Calculated properties

With HSE06-D3(BJ)//r2SCAN+rVV10, we obtain for the etch step (*O)3Si(OH) + H2O(g) → (*O)2Si(OH)2 + *OH (H2O breaking the Si-O back bond, with a neighbouring group of the surface as the proton's relay) on α-cristobalite SiO2(101) with 4.9 NH2 per nm² (1.63 nm² cell) (remark: not checked against measurements; the surface is metastable, as it has a lower form) an adsorption energy before reaction (negative if bound) of -0.54 eV, a reaction energy (from the separated reactants to the product) of 0.06 eV and a reaction energy (from the separated reactants to the product, at the best site found) of -0.02 eV.